Calculations on hexagonal Y2O2S (space group P-3m1) with r2SCAN with HSE06 band edges (remark: only lower bounds) yield a Fermi-level limit for hole doping measured upward from the top of the valence band of 0.25 eV and a depth of the n-type pinning level below EC of -0.67 eV.